Calculated properties

formula  symmetry  case  method  result
SrPd2InSi  P4/nmm  -  HISS  electronic density of states near the Fermi level (within about 0.2 eV) 0.445 states/eV per atom
CeSb  Fm-3m  (001) surface, 6.3 Å film  DFT (r2SCAN)  electronic density of states near the Fermi level (within about 0.2 eV) 1.072 states/eV per atom; spin polarization P close to the Fermi level 95.51 %; maximum spin magnetic moment on a single atom 0.977 Bohr magnetons
Co4Ni  C2/m, no. 12  (100) slab, 10.6 Å thick film  MS-PBEl  electronic density of states near the Fermi level (within about 0.2 eV) 0.875 states/eV per atom; spin polarization P close to the Fermi level -68.57 %; maximum spin magnetic moment on a single atom 1.926 Bohr magnetons
Hf2Cu2Ga  P4/mbm  (101) surface, 13.2 Å film  DFT-PBEsol  electronic density of states near the Fermi level (within about 0.2 eV) 0.699 states/eV per atom